Simulation summary

Formula  Symmetry  System  Theory  Remark  Result
CsLaIn<sub>2</sub>Br<sub>6</sub>  R3, No. 146  -  HISS  -  calculated band gap 4.09 eV
Cu2Bi2O2SSe  P4mm  +1.2% uniaxial strain along [001]  MACE-MPA-0+D3(BJ) (machine-learned potential)  without LO-TO splitting  highest phonon wavenumber at q = 0 (without LO–TO splitting) 418 1/cm
LaCuO<sub>3</sub>  R-3c, No. 167  -1.2% strain applied along the [0001] axis  DFT-PBEsol  -  electron-phonon resistivity at 300 K 25.7 μΩ-cm
InCuSn  F-43m, No. 216  -  DFT-PBEsol  -  bulk modulus K 73 GPa